Calculated properties

RPBE on r²SCAN geometries run on Si3N4, recoiling N atom, β-Si3N4 structure, off the threefold axes, bonded to 3 Si, 182-atom cell at 0 K, kicked about 3° off [0001], 34° from pointing at a bonded neighbour, on a line that passes 0.1 Å from the N atom 2.9 Å ahead, one trajectory after a recoil of 20.6 eV (remark: not checked against measurements) finished: energy stored in the relaxed damage = 6.21 eV
scalar-relativistic PBE0 run on an isolated pair of neutral Mn and Tl atoms, lowest electronic state found, head-on collision, by centre-of-mass energy (remark: not checked against measurements) finished: distance of closest approach (at 300 eV) = 0.887 Å, distance of closest approach (at 1000 eV) = 0.656 Å, distance of closest approach (at 3000 eV) = 0.4749 Å
transition-state theory on r²SCAN+rVV10 (no better than guessing on published processes) run on bare Ru(0001) versus methylated amorphous SiO2 (a model of SiOCH), with 2.8 Si-CH3 and 1.4 OH per nm², initial uptake of bis(ethylcyclopentadienyl)ruthenium after the inhibitor pentanenitrile (100 Pa; a full layer wherever it stays), 10 Pa precursor partial pressure (remark: this method missed its lab check on sticking probabilities; first steps on ideal surfaces, not a film's selectivity; one patch of a glass that a learned potential made; the limits are for a further step that takes 1 s or no time; the slab may have a lower form; this approach missed its lab check on selectivity; uptake on Ru(0001) is rough; uptake on SiOCH may be too high) finished: lower limit of log10 of the uptake rate on Ru(0001) over that on SiOCH (150 °C) = 16.0, upper limit of log10 of the uptake rate on Ru(0001) over that on SiOCH (150 °C) = 20.0
DFT-r2SCAN run on monoclinic ZrO2 of space group P21/c doped with Nb at a 3.12% cation-site fraction and N at a 1.56% anion-site fraction, no applied stress, one SQS realization with cell contents Zr31NbO63N finished: mean static permittivity (at fixed strain) = 20.6, lowest principal static permittivity (at fixed strain) = 16.7, middle principal static permittivity (at fixed strain) = 21.9, highest principal static permittivity (at fixed strain) = 23.3
DFT-r2SCAN run on Si, Ge–O defect pair (Ge_{Si}–O_{i}), charge state 0 (remark: such values missed their lab check; one k-point can split like atoms by about 0.3 eV; the frozen core may make Si's shifts 10 to 20% too large) finished: initial-state Si 2p binding-energy shift from the perfect crystal (one atom 3.6 Å from the defect's centre) = 0.02 eV, initial-state Si 2p binding-energy shift from the perfect crystal (mean over 2 atoms 3.7 Å from the defect's centre) = -0.16 eV, initial-state Si 2p binding-energy shift from the perfect crystal (one atom 4.6 Å from the defect's centre) = -0.20 eV, initial-state Si 2p binding-energy shift from the perfect crystal (one atom 4.7 Å from the defect's centre) = 0.06 eV, initial-state Si 2p binding-energy shift from the perfect crystal (one atom 5.0 Å from the defect's centre) = 0.02 eV, initial-state Si 2p binding-energy shift from the perfect crystal (one atom 5.2 Å from the defect's centre) = 0.06 eV
transition-state theory on r²SCAN+rVV10 run on unpassivated clean GaN(10-10) surface, reaction B(C2H5)3(g) → B(C2H5)2* + C2H5* (dissociative adsorption; B(C2H5)2 goes to the N atom and C2H5 to the Ga atom) at two top atoms that surface each other across a trough (bare Ga and bare N), 1.32 nm² slab cell (remark: this method missed its lab check on barriers) finished: log10 of the rate constant of crossing the barrier in s⁻¹ (from the adsorbed state, 700 °C) = 10.4, log10 of the rate constant of crossing the barrier in s⁻¹ (from the adsorbed state, 900 °C) = 10.9, log10 of the rate constant of crossing the barrier in s⁻¹ (from the adsorbed state, 1100 °C) = 11.2
LC-ωPBE-D3(BJ)/SMD//B3LYP-D4 run on In-N bond breaking by HF(aq) plus H3O⁺(aq) in InN modeled as an In(OH)2(H2O)-NHIn(OH)2(H2O) cluster, extra explicit H2O: 3, etchant: 1 mol/L, preassociated, pathway: metal binds incoming ligand first (remark: this method missed its lab check; the change with temperature is unreliable; the metal has fewer neighbors than in many solids, so may react far more easily than its film; the metal may hold too few waters; ωB97M-V's barriers on metals are below measured ones; forms with a further bridge, which can be much lower, were left out) finished: log10 of the Eyring rate per bond in s⁻¹ (80 °C, 1 mol/L of preassociated etchant) = 2.5
DFT-r2SCAN run on BaIrP [P213], structure optimized with r2SCAN finished: mean Fermi velocity = 4.38 ×10⁵ m/s